Computed values

We ran r2SCAN on tetragonal CoRu$_2$B$_2$ (space group P4/mbm) and found that its calculated density is 9.75 g/cc, its energy relative to the most stable decomposition products is 103 meV per atom, its cohesion energy is 6.10 eV/atom and its D(E$_F$) is 0.52 per eV per atom.
When LiPt3 (space group Pm-3m) is calculated with r2SCAN, the calculated density is 17.23 g/cc, the energy relative to the most stable decomposition products is 15 meV per atom, the cohesion energy is 5.11 eV/atom and the D(E$_F$) is 0.52 per eV per atom.
We ran r2SCAN on Ti3W2Re3 (space group Immm) and found that its calculated density is 14.55 g/cc, its energy relative to the most stable decomposition products is 6 meV per atom, its cohesion energy is 6.96 eV/atom and its D(E$_F$) is 0.48 per eV per atom.
We ran r2SCAN+rVV10 on hexagonal Y$_{10}$Ga$_3$Si$_3$ (space group P-62m) and found that its calculated density is 4.83 g/cc, its energy relative to the most stable decomposition products is 12 meV per atom, its cohesion energy is 4.89 eV/atom and its D(E$_F$) is 0.45 per eV per atom.
When monoclinic V$_3$Te$_4$ (space group C2/m) is calculated with r2SCAN, the calculated density is 6.42 g/cc, the energy relative to the most stable decomposition products is 0 meV per atom, the cohesion energy is 3.89 eV/atom and the D(E$_F$) is 0.60 per eV per atom.
When tetragonal sodium yttrium molybdate (NaYMo$_2$O$_8$) (space group I-4) is calculated with r2SCAN, the calculated density is 4.74 g/cc, the energy relative to the most stable decomposition products is -29 meV per atom and the cohesion energy is 5.89 eV/atom.
We ran r2SCAN+rVV10 on KYTe2 (space group R-3m) and found that its calculated density is 4.54 g/cc, its energy relative to the most stable decomposition products is -161 meV per atom and its cohesion energy is 4.22 eV/atom.
When orthorhombic Y$_6$Cu$_2$Ag (space group Immm) is calculated with r2SCAN+rVV10, the calculated density is 5.56 g/cc, the energy relative to the most stable decomposition products is 28 meV per atom, the cohesion energy is 4.31 eV/atom and the D(E$_F$) is 0.97 per eV per atom.